With rev-vdW-DF2, we obtain for BiCa2O in I4/mcm, no. 140 an E_form of -1.93 eV atom⁻¹.

Calculations on As2MgZn in Pca21, no. 29 with r2SCAN+rVV10 yield an E_form of -0.37 eV atom⁻¹.

Calculations on Ge2Mn3Sn in P6/mmm, no. 191 with DFT-r2SCAN yield an E_form of -0.07 eV atom⁻¹.

With perturbation theory (r2SCAN), we obtain for BiGa2KNaSb7 in Pmn21, no. 31 (temperature: 600, bands: hse06, carriers: electrons, doping: 19) an ε∞ used in AMSET of 13.0.